Simulation summary

LDA predicts that orthorhombic InB3AsSb3 (#38) has a volume of 19.8 Å³/atom.
As measured, TaSe2 (P-6m2) has a = 3.436 Å (4Ha) and a density of 8.665 g/cm³ (4Ha). r2SCAN+D3(BJ) gives hexagonal tantalum diselenide (TaSe2) (#187) a lattice constant a of 3.450 Å, a lattice constant c of 25.68 Å, a density of 8.501 g/cm³ and a mean distance to the nearest neighbour of 2.593 Å.
optB88-vdW predicts that orthorhombic Ta3Ni (#65) (at 8 GPa) has a calculated band gap of 0.00 eV.
mTASK predicts that rhombohedral carbon dioxide (CO2) (#166) (at 1.5 GPa) has a median energy of the optical transitions of 11.55 eV.
PET-OMat-S (machine-learned potential) predicts that Mg3Cu4Sn (I4/mmm) has a bulk modulus of 74 GPa.
r²SCAN gives cubic CaSrCrSnO6 (#216) a density of states within about 0.2 eV of the Fermi level of 0.416 states/eV per atom, a spin polarisation near the Fermi level of 100 % and a largest spin moment on one atom of 2.070 μB.
HSE06 gives rhombohedral CdBeSeTe (#160) a volume of 25.6 Å³/atom.
r²SCAN gives α-titanium (remark: doubtful: the average over energy may be far from the value at the Fermi level itself, and can even change the other way) a density of states within about 0.2 eV of the Fermi level of 0.938 states/eV per atom.
r²SCAN predicts that tetragonal MnCu4Hg5 (#123) (+1.2% equibiaxial strain in (001)) has a strain normal to the (001) plane of -2.054 %.
GGA-PBEsol gives monoclinic Ti3Pt2Ni (#11) a lowest optical phonon at the zone centre (negative if imaginary) of 58.16 cm⁻¹.
SG4 gives tetragonal Nb3ZnIn2 (#123) (using the Zr3ZnIn2 cell parameters) a calculated band gap of 0.00 eV.
r²SCAN predicts that Y2ZnSnO6 (C2/m) (on the lattice of Y2ZnPtO6) has a mean electron effective mass of 0.45 m_e.